DFT results

r2SCAN gives Sc₄O₅ (#87) a density of 4.13 g/cm³, an energy above competing phases of 89 meV/atom, a cohesive energy of 6.85 eV/atom and a states at Fermi level of 0.33 per eV per atom. r2SCANh gives Nb₁₃LiO₃₃ (#12) an energy of formation of -2.87 eV/atom. strained cells' stresses (r2SCAN) gives Zn₂CdMgO₄ (#7) (temperature: 900, bands: hse06, carriers: electrons, doping: 19) a longitudinal modulus, as AMSET was given it of 179 GPa. DD-r2SCANH with spin-orbit coupling predicts that stannite CdCu₂SiTe₄ (#121) has a computed band gap of 1.05 eV. Boltzmann equation in the hybrid HSE06+D3, with Te's mass set to 32 predicts that ThOTe (P4/nmm) (temperature: 300, grain: 20, mass of: Te, mass: 32.0) (remark: relaxed again to a c axis 17% shorter than its try's) has a share of the lattice thermal conductivity that is tunnelling between modes at 300 K by the Boltzmann equation in HSE06, with one element's mass changed of 1.13 %, a share of the heat-carrying phonons' scattering that is by four-phonon collisions at 300 K by the Boltzmann equation in HSE06, with one element's mass changed of 3.3 %, a free path beyond which half of the heat is carried at 300 K by the Boltzmann equation in HSE06, with one element's mass changed of 77.2 nm, a lattice thermal conductivity along a at 300 K by the Boltzmann equation in HSE06, with one element's mass changed of 10.49 W/(m K), a lattice thermal conductivity along b at 300 K by the Boltzmann equation in HSE06, with one element's mass changed of 10.49 W/(m K) and a lattice thermal conductivity along c at 300 K by the Boltzmann equation in HSE06, with one element's mass changed of 4.81 W/(m K). r2SCAN predicts that BeHgTe₂ (#122) has an energy of formation of -0.31 eV/atom. r2SCAN+rVV10 gives the (0 0 1) surface plane of In₂HgGeAs₄ (#121) a surface energy of 0.74 J/m2. r2SCAN gives the (210) surface of LaPdSn (Pnma) a work function of 3.25 eV. r2SCAN gives TiS₂ (#62) a lattice thermal conductivity along a at 300 K by the Boltzmann equation in r2SCAN of 5.38 W/(m K), a lattice thermal conductivity along b at 300 K by the Boltzmann equation in r2SCAN of 3.71 W/(m K), a lattice thermal conductivity along c at 300 K by the Boltzmann equation in r2SCAN of 2.13 W/(m K), a free path beyond which half of the heat is carried at 300 K by the Boltzmann equation in r2SCAN of 7.8 nm, a mean lattice thermal conductivity with one isotope of each element at 300 K by the Boltzmann equation in r2SCAN of 3.76 W/(m K) and a share of the heat-carrying phonons' scattering that is by four-phonon collisions at 300 K by the Boltzmann equation in r2SCAN of 12.0 %. In experiments on TiS2 (P-3m1), the thermal conductivity is 4.45 W/(m K) (single crystal, 3.4e+20 carriers per cm³, in the basal plane, 300 K, n-type, total, parallel thermal conductance) and the thermal conductivity is 4.2 W/(m K) (single crystal, along c, 300 K, lattice part, near-stoichiometric, out-of-plane). r2SCAN+D4 predicts that ε-V₄Ag₂O₁₁ (#12) (gap: HSE06, wavelength: 589, thickness: 500) has a computed Kane energy of the transition across the least direct gap of 0.09 eV. r2SCAN+rVV10 predicts that TiNaCsO₃ (#63) has an energy of formation of -2.70 eV/atom. r2SCAN, Reuss's bound at 300 K predicts that Hf₃MgN₄ (#166) has a Reuss bulk modulus at 300 K by r2SCAN of 222.6 GPa.